Calculated properties

a-HfO2 (6.7 OH/nm²), C atom (in a molecule with no bond to the surface; bonded to 2 H and 2 C; one of 2 alike) of intact adsorbed Ru(EtCp)2, coverage 0.84 per nm² | r2SCAN ΔSCF on r2SCAN+rVV10 geometries (remark: its lab check passed, but had no case like this; one small patch, and a learned potential made the glass) | EB(C 1s) (adsorbate-free surface E_vac = 0, calibrated to one experimental line) 289.69 eV
β-Si3N4(0001) termination carrying 6.0 NH2 + 6.0 NH per nm², C atom (in a molecule with no bond to the surface; bonded to H, 2 C and Ru; one of 5 alike) of intact adsorbed (2,4-dimethylpentadienyl)(ethylcyclopentadienyl)ruthenium, coverage 0.67 per nm² | PBEsol ΔSCF on r2SCAN+rVV10 geometries (remark: its lab check passed, but had no case like this) | EB(C 1s) (adsorbate-free surface E_vac = 0, calibrated to one experimental line) 289.40 eV
Si0.5Ge0.5(100) slab with one Si-bound OH and one Ge-bound H per dimer, alternating between the two sides of the row, C atom (in C5H13AlO; bonded to 3 H and Al; one of 2 alike) of reacted AlMe2(OiPr) (turned into C5H14AlO2 (with OH from the slab, on Si)), coverage 0.82 per nm² | r2SCAN ΔSCF on r2SCAN+rVV10 geometries (remark: its lab check passed, but had no case like this; one random arrangement of the alloy; other products may be lower) | EB(C 1s) (adsorbate-free surface E_vac = 0, calibrated to one experimental line) 287.81 eV
bare NiSi(010), in the setting Pnma, whose b is the shortest axis, C atom (bonded to 3 C and O) of intact adsorbed tBuOH, coverage 0.89 per nm² | RPBE ΔSCF on r2SCAN+rVV10 geometries (remark: its lab check passed, but had no case like this; the thin slab distorts; the surface is metastable, as it has a lower form) | C 1s binding energy (referenced to the Fermi level, calibrated to one measured line) 287.30 eV
bare 4H-SiC(11-20), surface C atom (bonded to H and 3 Si; level with the adsorbate-free surface's top heavy atom) beside reacted EtOH (split into C2H5O (on Si) and H (on C)), coverage 0.93 per nm² | r2SCAN ΔSCF on r2SCAN+rVV10 geometries (remark: other products may be lower) | EB(C 1s) (adsorbate-free surface E_vac = 0, calibrated to one experimental line) 288.81 eV | C 1s CLS relative to the substrate component 1.00 eV | initial-state C 1s chemical shift referenced to the substrate signal 0.75 eV | relaxation contribution to the C 1s chemical shift with respect to the substrate peak 0.25 eV
clean AlN(10-10) slab, C atom (in C2H6N; bonded to 2 H and N, and to N of the surface) of reacted Sn(NMe2)4 (split into C4H12N2Sn (on Al and N), C2H6N (on Al and N) and C2H6N (on Al)), coverage 0.59 per nm² | PBEsol ΔSCF on r2SCAN+rVV10 geometries (remark: its lab check passed, but had no case like this; other products may be lower) | EB(C 1s) (adsorbate-free surface E_vac = 0, calibrated to one experimental line) 291.67 eV
silanol-terminated SiO2 (α-cristobalite, (101) face) with 4.9 single ≡Si–OH sites per nm², C atom (in C6H18N3Ta; bonded to 3 H and N; one of 6 alike) of the adsorbed product of the step O-Ta(NMe2)4* + H → O-Ta(NMe2)3* + HNMe2 (earlier: Ta(NMe2)5 binds at O-H and loses NMe2 as HNMe2), coverage 0.61 per nm² | HSE06 ΔSCF on r2SCAN+rVV10 geometries (remark: its lab check passed, but had no case like this; the product may have lower forms) | EB(C 1s) (adsorbate-free surface E_vac = 0, calibrated to one experimental line) 291.10 eV
bare Co(0001), C atom (bonded to 3 H and C) of intact adsorbed EtI, coverage 1.19 per nm² | r2SCAN ΔSCF on r2SCAN+rVV10 geometries (remark: its lab check passed, but had no case like this; at best metastable, as a reacted form is lower; the hole is probably overscreened in this small cell) | C 1s binding energy (referenced to the Fermi level, calibrated to one measured line) 285.06 eV